{"formula": "Ag(111) bonded to fluorite-structured SrF2(111)", "xc": "r2SCAN+rVV10", "remark": "this method failed a lab check: a work of adhesion's change between two substrates", "work of separation [J/m²]": 0.43, "work of adhesion (at most twice the metal's surface energy) [J/m²]": 0.43, "contact angle [degrees]": 131}
{"formula": "crystalline Mo3ZrC4 on amorphous Al2O3 with 4.5 O/nm² between them", "xc": "r²SCAN", "remark": "a learned potential made the glass; this method failed its lab check", "effective work function [eV]": 4.634}
{"formula": "a-ZrO2 with a largely disordered Rh3Y overlayer, with 7 interfacial O atoms per nm²", "xc": "r2SCAN with HSE06 band edges", "remark": "a learned potential made the glass; doubtful", "hole barrier [eV]": 3.072}
{"formula": "a-Nd0.6Hf0.4O1.7/GaN", "xc": "dielectric-dependent PBE0", "remark": "a learned potential made the glass; 4f levels left out", "calculated insulator gap [eV]": 5.713}
{"formula": "Na2HgO2(001)/Ca3VN3(001) stack", "xc": "r2SCAN+rVV10", "work of separation [J/m²]": 1.72, "shortest distance across [Å]": 1.73, "interface dipole [eV]": -0.75}
{"formula": "MgSiAs2(001) on top of AlGaAs2(001) [zincblende (100)], lattice match 3", "xc": "HSE", "remark": "not checked against measurements", "valence offset (film less substrate) [eV]": -0.04, "conduction offset (film less substrate) [eV]": -0.06}
{"formula": "YPd3(100)/YSF(10-10) stack", "xc": "r2SCAN+rVV10", "shortest distance across [Å]": 2.36, "interface dipole [eV]": 0.17}
{"formula": "YNiSb(110) on top of IrAs3(110)", "xc": "r2SCAN+rVV10 with HSE06 band edges", "valence offset (film less substrate) [eV]": -0.47, "conduction offset (film less substrate) [eV]": -0.80}